DFT results

Crystal & Space group & Case & Functional & Remark & ²⁷Al quadrupolar coupling constant [MHz] & Integrated spin magnetization in the atom's Voronoi volume [electrons] \\
\hline
wurtzite AlN & P6$_{3}$mc & B–vacancy defect pair (B$_{Al}$–Vac$_{Al}$), charge 0, spin 3/2, about C1 symmetry, nucleus: Al with 4 N at 1.86 to 1.93 Å, 3.57 Å from the atom with the most spin & DD-PBE0 on HSE06 geometries & - & 4.21 & -0.001 \\
corundum (Al$_{2}$O$_{3}$) & - & Fe interstitial, charge -1, spin 1/2, about C1 symmetry, nucleus: Al with 6 O at 1.73 to 2.02 Å, 4.49 Å from the atom with the most spin & DD-PBE0 on HSE06 geometries & this charge is never the stable one & -12.3 & -0.004 \\
low quartz (O$_{2}$Si) & - & Al–F defect pair (Al$_{Si}$–F$_{i}$), charge +1, spin 1/2, about C1 symmetry, nucleus: Al with 4 O at 1.66 to 1.86 Å, part of the defect, 1.74 Å from the atom with the most spin & PBEsol on HSE06 geometries & a lower, rearranged state exists; HSE06, which gave the structure, may spread the hole too far & -17.5 & -0.006 \\
4H-CSi & - & Al–C defect pair (Al$_{Si}$–C$_{i}$), 4H polytype, charge 0, spin 1/2, on the quasi-cubic site of Si, about Cs symmetry, nucleus: Al with 5 C at 1.94 to 2.17 Å, part of the defect, 2.17 Å from the atom with the most spin & r2SCAN on HSE06 geometries & - & 17.8 & -0.001 \\